Computed values

InGaZnO4 in the amorphous state, O atom (bonded to 1 In, 2 Ga and 1 Zn; 3.29 Å from the defect) at an O vacancy holding one H (charge -1; as H on metal; the missing O was bonded to 1 In, 1 Ga and 1 Zn; nearest metals Ga at 1.8 Å, Zn at 2.1 Å, In at 2.6 Å, Zn at 2.7 Å and Zn at 3.3 Å) by LAK on r2SCAN geometries (remark: such values missed their lab check; a learned potential made the glass; it may ionize in a larger cell; metals trap two of the electrons, and in HSE06 such forms are almost never as stable as charge +1; includes a lasting rearrangement of the glass) → ¹⁷O QCC (C_Q) -2.44 MHz
amorphous In-Ga-Zn oxide (In:Ga:Zn = 5:1:6), O atom (bonded to 2 In, 1 Ga and 1 Zn at 1.93 to 2.35 Å), defect-free, quenched sample 1 by r2SCAN with semicore states (remark: such values missed their lab check; a learned potential made the glass) → ¹⁷O QCC (C_Q) 3.37 MHz
amorphous In-Ga-Zn-O (In:Ga:Zn = 2:1:1), O atom (bonded to 1 Ga and 2 Zn; 2.59 Å from the defect) at interstitial H (charge -1; as a hydroxyl; nearest metals Zn at 2.1 Å, Zn at 2.3 Å, Ga at 2.3 Å, In at 2.7 Å and In at 3.0 Å) by LAK on r2SCAN geometries (remark: such values missed their lab check; a learned potential made the glass; it may ionize in a larger cell; metals trap two of the electrons, and in HSE06 such forms are almost never as stable as charge +1; the sign means little, as η is near 1) → ¹⁷O QCC (C_Q) -4.46 MHz
a-InGaO (In:Ga = 3:1), O atom (bonded to 2 In and 2 Ga; 3.33 Å from the defect) at an O vacancy (charge 0; the missing O was bonded to 3 In and 1 Ga; nearest metals Ga at 1.5 Å, In at 1.8 Å, In at 2.4 Å, In at 3.3 Å and Ga at 3.3 Å) by HSE06 on r2SCAN geometries (remark: such values missed their lab check; a learned potential made the glass; the sign means little, as η is near 1) → ¹⁷O QCC (C_Q) -2.60 MHz
a-InZnO (In:Zn = 1:1), O atom (bonded to 2 In and 2 Zn; 2.95 Å from the defect) at an O vacancy holding one H (charge +1; as H on metal; the missing O was bonded to 2 In and 1 Zn; nearest metals Zn at 1.9 Å, In at 1.9 Å, In at 2.1 Å, Zn at 3.4 Å and Zn at 3.5 Å) by HSE06 on r2SCAN geometries (remark: such values missed their lab check; a learned potential made the glass) → ¹⁷O QCC (C_Q) 1.59 MHz
amorphous Ga2O3, O atom (bonded to 3 Ga; 2.20 Å from the defect) at interstitial H (charge +1; as a hydroxyl; nearest metals Ga at 2.5 Å, Ga at 2.6 Å, Ga at 2.6 Å, Ga at 3.2 Å and Ga at 3.3 Å) by HSE06 on r2SCAN geometries (remark: such values missed their lab check; a learned potential made the glass) → ¹⁷O QCC (C_Q) 4.90 MHz
amorphous In-Ga-Zn-O (In:Ga:Zn = 1:1:2), O atom (bonded to 1 In and 3 Zn; 3.12 Å from the defect) at an O vacancy (charge +2; the missing O was bonded to 1 In and 3 Zn; nearest metals In at 2.1 Å, Zn at 2.3 Å, Zn at 2.5 Å, Zn at 2.8 Å and Ga at 3.4 Å) by LAK on r2SCAN geometries (remark: such values missed their lab check; a learned potential made the glass) → ¹⁷O QCC (C_Q) 1.53 MHz
amorphous In-Ga-Zn-O (In:Ga:Zn = 1:2:1), O atom (bonded to 2 In and 1 Ga; 2.89 Å from the defect) at an O vacancy (charge 0; the missing O was bonded to 1 In, 1 Ga and 1 Zn; nearest metals Ga at 1.6 Å, Zn at 1.8 Å, In at 2.0 Å, Zn at 3.4 Å and Ga at 3.5 Å) by r2SCAN (remark: such values missed their lab check; a learned potential made the glass) → ¹⁷O QCC (C_Q) 5.06 MHz, quadrupole asymmetry parameter η 0.05